Task: estimate the PBEsol result for NaCrSe2 in R-3m, no. 166 (same cell size and shape as NaCrS2).
Answer: CBM effective mass 0.56 m_e

Q: What does LDA give for Na2TaNbO6 in R3, no. 146?
A: The CBM effective mass is 0.69 m_e.

Task: estimate the optB88-vdW result for InGa3Se2S2 in P3m1, no. 156.
Answer: CBM effective mass 0.11 m_e

Task: estimate the PBEsol+D3 result for MgZnGeO4 in I2_12_12_1, no. 24.
Answer: CBM effective mass 0.30 m_e

Q: What does PBEsol give for Ba2PbZr3O9 in P4/mmm, no. 123 (remark: doubtful)?
A: The CBM effective mass is 0.57 m_e.

Q: What does LDA give for h-boron nitride in P6_3/mmc, no. 194?
A: The CBM effective mass is 0.51 m_e.

Task: estimate the r²SCAN result for ZrSnGe4Si2O16 in Cm, no. 8 ([001] axis strained uniaxially by -1.6%).
Answer: CBM effective mass 0.35 m_e

Task: estimate the PBE result for Ca2Zn3O5 in Immm.
Answer: CBM effective mass 0.28 m_e

Task: estimate the PBE result for GaBO2S in Ima2, no. 46.
Answer: CBM effective mass 0.36 m_e

Q: What does r²SCAN give for half-Heusler HfNiSi (-3% biaxial strain parallel to (001))?
A: The CBM effective mass is 0.71 m_e.

Task: estimate the rev-vdW-DF2 result for GeBi3SbS7 in P3m1, no. 156.
Answer: CBM effective mass 0.23 m_e

Task: estimate the LDA result for cubic perovskite caesium cadmium fluoride in Pm-3m, no. 221.
Answer: CBM effective mass 0.39 m_e